DFT results

[r2SCAN] carbon (Fd-3m), He interstitial at the 90° Shockley partial dislocation, Burgers vector 1/6⟨112⟩, line along ⟨110⟩, glide plane (111), core structure: glide set, with the double-period reconstruction, one defect per 10.1 Å of line: distance from He to its nearest atom (at the core, charge 0) = 1.76 Å, Löwdin charge of He (at the core, charge 0) = 0.09 e, distance of its best site from the core's centre (charge 0) = 1.1 Å, excess Voronoi volume of its best site in the clean core (charge 0) = 5.6 %
[HSE06 on r2SCAN+rVV10 geometries] Ca-doped zincblende AlN (12.5% cation substitution) with charge-compensating vacancies on 4.17% of the N sites, fully relaxed Al42Ca6N46 supercell, one special quasi-random structure (remark: not checked against measurements): energy relative to the wurtzite phase = 113.0 meV per formula unit
[transition-state theory on PBEsol with r2SCAN+rVV10's prefactor] isolated P adatom on the bare AlN(10-10) surface (remark: the same calculation in r2SCAN+rVV10 missed its lab check on barriers): rate per path of hopping in the easiest direction (25 °C) = 6.5e-06 s⁻¹, rate per path of hopping in the easiest direction (100 °C) = 0.027 s⁻¹, rate per path of hopping in the easiest direction (250 °C) = 370 s⁻¹, rate per path of hopping in the easiest direction (400 °C) = 72000 s⁻¹
[r2SCAN] amorphous multicomponent oxide with In, Ga and Zn cations in a mole ratio of 10:1:1, O atom (bonded to 4 In; 2.87 Å from the defect) at an O vacancy with one H 2.5 Å away (charge -1; as H on metal; the missing O was bonded to 2 In and 1 Ga; the metals nearest to the vacant site are In at 1.4 Å, Ga at 1.6 Å, In at 2.2 Å, In at 3.2 Å and In at 3.5 Å) (remark: such values missed their lab check; a learned potential made the glass; metals trap two of the electrons, and in HSE06 such forms are almost never as stable as charge +1): quadrupole coupling C_Q of ¹⁷O = 2.72 MHz, field-gradient asymmetry η = 0.71
[r2SCAN+rVV10 on r2SCAN geometries] zinc interstitial in amorphous Si2N2O, mean of per-cell minimum-energy sites (remark: not checked against measurements; a learned potential made the glass; the guest binds to a flaw of the glass in some cells): transition level above valence band (+2/0) = 1.07 eV
[r2SCAN+rVV10] hydroxylated m-ZrO2(-111) slab with 4.5 bridge-bonded OH per nm² of surface, surface O atom (bonded to 2 Zr, and to Hf of the adsorbate; 0.4 Å below the adsorbate-free surface's top heavy atom) beside the adsorbed product of the step O-H* + O-Hf(NMe2)3* → (O)2Hf(NMe2)2* + HNMe2 (earlier: Hf(NMe2)4 binds at O-H and loses NMe2 as HNMe2), areal coverage of 0.75 per square nanometer (remark: the product may have lower forms): shortest bond length O-Zr = 2.05 Å, longest bond length O-Zr = 2.18 Å, bond length O-Hf (to the adsorbate) = 2.03 Å
[ωB97M-V/SMD//B3LYP-D4] the first intermediate in the aqueous cleavage of the Si-Si bond of SiF3-Si(SiH3)2GeH3 (a cluster model of SiGe) by F⁻, 3 further explicit waters, etchant at 1 mol/L, associative path; at this point: adduct: Si-Si Wiberg bond order (bond to the leaving group) = 0.86, intrinsic atomic orbital charge on the central Si = 1.73 e, intrinsic atomic orbital charge on the leaving Si = -0.24 e
[RPBE//rev-vdW-DF2] elementary step CH3CH2OH(ads) → CH2CH2OH(ads) + H(ads) on Mo(110) at a toluene precoverage of 1.1 nm⁻², 1.75 nm² of surface per periodic cell (remark: not checked against measurements): reaction energy (each species adsorbed separately) = -0.15 eV
[TASK on r2SCAN+rVV10 geometries] 2H-MoS2 (P63/mmc) with Re on 4.17% of the Mo sites (7.7×10²⁰ cm⁻³), bulk layered crystal, periodic array of neutral dopants, at the undoped r2SCAN+rVV10 lattice, no spin-orbit coupling (remark: not checked against measurements): shift on doping of the lowest level into which the conduction band edge splits = -0.078 eV, spectral weight of the lowest level into which the conduction band edge splits = 52 %, shift on doping of the second-lowest level into which the conduction band edge splits = -0.013 eV, spectral weight of the second-lowest level into which the conduction band edge splits = 44 %
[optB88-vdW//rev-vdW-DF2] HI(ads) → H(ads) + I(ads) on CoSi2(111) (Si termination) with 7.2 I nm⁻² preadsorbed, 1.12 nm² of surface per periodic cell (remark: the same calculation in rev-vdW-DF2 missed its lab check on clean surfaces' barriers): activation barrier from the adsorbed reactant = 0.14 eV, reverse activation barrier from the separately adsorbed products = 0.71 eV, energy of the transition state relative to the gas-phase reactant = -0.33 eV
[r2SCAN+rVV10] short-circuited Ru(0001)/Hf0.5Zr0.5O2(111)/Ru(0001) capacitor with a polar Pca2_1 film, 6 cation planes thick, ordered alloy, hcp Ru strained to fit the film, abrupt single-domain model, polarization counted from cubic fluorite, with Sc in place of all the outermost cations and 1/2 O removed for each outermost cation at its top interface, polarized toward the top interface, planes counted from the interface that the polarization points away from (remark: not checked against measurements): density of states at the Fermi level in cation plane 1 = 0.093 per eV per cation, density of states at the Fermi level in cation plane 2 = 0.0054 per eV per cation, density of states at the Fermi level in cation plane 3 = 0.00026 per eV per cation, density of states at the Fermi level in cation plane 4 = 0.00020 per eV per cation, density of states at the Fermi level in cation plane 5 = 0.0049 per eV per cation, density of states at the Fermi level in cation plane 6 = 0.068 per eV per cation
[harmonic transition-state theory on rev-vdW-DF2] reaction Ni(CH2CHCH2)(Cp)* + H* → Ni(Cp)* + CH3CHCH2* on Al-terminated Ni2Al3(10-11) (remark: this method missed its lab check on barriers; only an estimate, as no saddle converged): log10 of the forward rate constant in s⁻¹ (200 °C, per site at unit coverages) = 0.7, log10 of the forward rate constant in s⁻¹ (300 °C, per site at unit coverages) = 2.8, log10 of the forward rate constant in s⁻¹ (400 °C, per site at unit coverages) = 4.3, log10 of the backward rate constant in s⁻¹ (300 °C, per site at unit coverages) = -25.8
[HSE06] MgO (Fm-3m), Ga on Mg's site next to a vacancy of Mg, charge +2, spin 3/2, about C2v symmetry, nucleus: O with 6 Mg at 2.09 to 2.14 Å, 5.12 Å from the atom with the most spin, mean of 2 alike: net p spin on the atom (in its PAW sphere) = 0.028 electrons
[PBEsol on HSE06 geometries] alpha-quartz GeO2 (P3121), Hf on Ge's site next to interstitial H, charge 0, spin 1/2, about C1 symmetry (remark: this charge is never the stable one): net spin on all the Ge atoms = 0.41 electrons, net spin on all the H atoms = 0.02 electrons, net spin on all the Hf atoms = 0.05 electrons, net spin on all the O atoms = 0.52 electrons
[HSE06 ΔSCF on r2SCAN+rVV10 geometries] Si0.5Ge0.5(100)-(2×1), with one Cl on each dimer atom, surface Cl atom (bonded to Ge, and to Al of the adsorbate; 0.1 Å above the adsorbate-free surface's top heavy atom) beside reacted AlMe2Cl (split into CH3AlCl2 (with Cl from the slab, on Cl) and CH3 (on Si)), coverage 0.82 per nm² (remark: its lab check passed, but had no case like this; one random arrangement of the alloy; other products may be lower): core-level Cl 2p3/2 binding energy (from the vacuum level of the adsorbate-free surface, calibrated to one measured line) = 205.09 eV
[PBEsol on r2SCAN geometries] cobalt interstitial in amorphous GeS2, charge state q = -1, electron chemical potential at midgap, average over the cells' most stable sites (remark: not checked against measurements; a learned potential made the glass; the guest binds to a flaw of the glass in some cells): solution energy (against bulk Co) = 0.35 eV, solution energy (against a free Co atom) = -5.47 eV